## uncoated rutile-phase TiO2(110), ordered monolayer of the sulfonic acid C12H26O3S (R-SO3H → RSO3* + H*, R = dodecyl, H* on a surface anion)
r2SCAN+rVV10 on rev-vdW-DF2 geometries results
remark: not checked against measurements; sensitive to the slab's thickness; a small difference, which magnifies errors
reaction energy ΔEr per molecule inserted into the monolayer (from 2.61 to 3.49 molecules/nm², negative if downhill): -2.5 eV

## thermal ALD of copper on copper (111) from the amidinate precursor [Cu(iPr-amd)]2 with CH3CH2OH as the second reactant, doses: 10 Pa for 2 s then 100 Pa for 10 s, with 5 s purges, iPr-amd: N,N'-diisopropylacetamidinate
a mean-field microkinetic model on RPBE//rev-vdW-DF2 (worse than guessing on published processes) results
remark: this model missed its lab check; the precursor already loosens a ligand as it lands; the model has no sink for the precursor's carbon, so any that stays limits growth; no growth of Cu; that may be false, as this functional puts deposition too far uphill
net Cu loading per cycle at T = 100 °C: 0.00 atoms/nm²
net Cu loading per cycle at T = 200 °C: 0.00 atoms/nm²
net Cu loading per cycle at T = 300 °C: 0.00 atoms/nm²

## amorphous In-Ga oxide (In:Ga = 1:5), O atom (neighbours Ga at 1.86 Å (which has 4 O), Ga at 1.98 Å (5 O), In at 2.17 Å (6 O); 2.86 Å from the defect) at an O vacancy with one H 3.0 Å away (charge 0; as H on metal; the missing O was bonded to 3 Ga; the metals nearest to the vacant site are Ga at 1.6 Å, Ga at 1.8 Å, Ga at 2.2 Å, Ga at 3.5 Å and Ga at 3.5 Å)
HSE06 on r2SCAN geometries results
remark: a learned potential made the glass; this form is never the stable one in HSE06
s-channel spin population in the atom's projector augmented-wave sphere: 0.007 electrons
on-site p spin magnetisation within the PAW radius: 0.092 electrons

## β-Si3N4(0001) with 6.0 NH2 and 6.0 NH per nm², band of the Si-N stretch of NH2 bonded to Si (3 modes per cell) at the reacting site before the step N-H* + RuCp2 → N-Ru(C5H5)* + CpH, 1.5 nm² cell
HSE06-D3(BJ) results
average length of the stretching bonds: 1.724 Å

## the reaction HCOOH* → HCOO* + H* on Mo(110) precovered with 2.3 (Cp) per nm², 1.75 nm² cell
rev-vdW-DF2 results
ZPE difference between transition state and initial state: -0.16 eV

## m-hafnium(IV) oxide, Zr_Hf-C_O, charge +3, spin 1/2, on the O site with 3 Hf at a mean 2.08 Å, about C1 symmetry, nucleus: O with 1 C at 1.40 Å and 3 Hf at 2.19 to 2.60 Å, 1.4 Å from the atom with the most spin
HSE06 results
¹⁷O isotropic hyperfine coupling constant: -10.7 MHz
axial component of the ¹⁷O hyperfine tensor, (A∥ − A_iso)/2: -15.6 MHz
¹⁷O quadrupole coupling constant: -7.98 MHz
EFG asymmetry parameter η: 0.62
net spin within the atom's Voronoi cell: 0.095 electrons
net s-electron spin within the atom's projector augmented-wave sphere: 0.002 electrons

## tetragonal strontium titanium trioxide, point defect Rh_Ti, charge +1, spin 1, about C1 symmetry, nucleus: O with 1 Ti at 1.93 Å, 1 Rh at 1.99 Å and 2 Sr at 2.67 to 2.70 Å, 1.99 Å from the atom with the most spin
PBEsol on HSE06 geometries results
remark: some of the distortion may be the host's own
¹⁷O isotropic hyperfine coupling constant: -0.05 MHz
axial component of the ¹⁷O hyperfine tensor, (A∥ − A_iso)/2: -2.46 MHz
¹⁷O quadrupole coupling constant: -4.98 MHz
net spin within the atom's Voronoi cell: 0.029 electrons

## SiMe3Cl adsorbed on fluorinated monoclinic ZrO2(001), with 7.5 bridging F per nm², coverage 0.93 per nm², reacted: split into SiC3H9 (on O) and Cl (on Zr), 1 Si-Cl bond opened
r2SCAN+rVV10 results
remark: not checked against measurements; other products may be lower
reactive chemisorption energy, gas-phase reference (negative = exothermic): -1.36 eV

## initially clean Ta(110) after adsorption of 6.5 Cl atoms per nm², 0.92 nm² supercell
rev-vdW-DF2//r2SCAN+rVV10 results
remark: r2SCAN+rVV10 missed its lab check on level shifts
E_vac − EF: 4.24 eV
ΔΦ relative to the unmodified surface: -0.69 eV

## amorphous In-Zn-O with In:Zn = 2:1, O atom (neighbours Zn at 2.18 Å (which has 4 O), In at 2.21 Å (6 O), In at 2.23 Å (5 O), In at 2.28 Å (6 O)), quenched sample no. 5, free of defects
HSE06 ΔSCF on r2SCAN geometries results
remark: not checked against measurements; a learned potential made the glass
EB(O 1s) − ⟨EB(O 1s, defect-free film)⟩: -0.14 eV

## amorphous Ga-Zn-O with Ga:Zn = 1:2, O atom (bonded to 1 Ga and 2 Zn; to 1 Ga and 3 Zn without the defect; 2.89 Å from the defect) at an O vacancy (charge 0; the missing O was bonded to 1 Ga and 3 Zn; nearest metals Zn at 1.4 Å, Zn at 1.8 Å, Zn at 1.8 Å, Ga at 3.2 Å and Zn at 3.2 Å)
r²SCAN results
remark: such values missed their lab check; a learned potential made the glass; includes a lasting rearrangement of the glass; the sign means little, as η is near 1
electric quadrupole coupling constant C_Q of the O-17 nucleus: 3.87 MHz
EFG asymmetry parameter η: 0.99

## the gas-phase abstraction B(CH3)3 + NH2 → B(CH2)(CH3)2 + NH3
transition-state theory with Eckart tunneling on ωB97M-V//ωB97X-D3(BJ) results
log10 of the per-collision reaction probability at 100 °C in the high-pressure limit: -6.7
log10 of the per-collision reaction probability at 200 °C in the high-pressure limit: -6.2
log10 of the per-collision reaction probability at 300 °C in the high-pressure limit: -5.7
log10 of the per-collision reaction probability at 400 °C in the high-pressure limit: -5.4

## amorphous Ga-Zn-O with Ga:Zn = 1:1, Zn atom (bonded to 4 O at 1.94 to 2.05 Å), quenched sample no. 7, free of defects
r2SCAN with semicore states results
remark: such values missed their lab check; a learned potential made the glass
QCC C_Q for Zn-67: 22.9 MHz

## SiN:H (Si-rich, amorphous, H content 13 at.%, model Si52N56H16), reaction Si-N + HCl → Si-Cl + H-N of one molecule with one Si-N bond, typical-bond average, N = 3
rev-vdW-DF2 on r2SCAN+rVV10 geometries results
remark: the same calculation in r2SCAN+rVV10 missed its lab check on reaction energies; the glass is a bond-switching model; many such bonds gave no path; at some sites the attacked bond doesn't fully break
E(product) − E(empty glass) − E(free molecule): 0.67 eV

## bixbyite yttrium sesquioxide, Hf_Y-Al_Y, charge 0, spin 1/2, on the Y site with 6 O at a mean 2.28 Å and the Y site with 6 O at a mean 2.28 Å, about C1 symmetry, nucleus: Y with 6 O at 2.24 to 2.38 Å, 3.79 Å from the atom with the most spin
HSE06 results
remark: hardly checked against measurements for such a metal; the orbital term is left out, and may be large; the isotropic part lacks core polarization
A_iso(⁸⁹Y): -16.8 MHz
A_dip(⁸⁹Y) (A∥ = A_iso + 2A_dip): -2.26 MHz

## the reaction MoCl4* → MoCl3* + Cl* on Si-terminated tetragonal MoSi2(112) precovered with 16.9 Si per nm², 1.24 nm² cell
harmonic transition-state theory on rev-vdW-DF2 results
remark: this method missed its lab check on clean surfaces' barriers; the surface itself rearranges; the layer rearranges into a lower form than its reference; the layer has a lower arrangement that the search missed; counts from the reactant's rearranged layer; the barrier may be too low, as DFT didn't follow the whole path; may be too fast, as any rise to the separated fragments isn't counted
log10 k_fwd (s⁻¹) at 200 °C: 10.3
log10 k_fwd (s⁻¹) at 300 °C: 10.8
log10 k_fwd (s⁻¹) at 400 °C: 11.1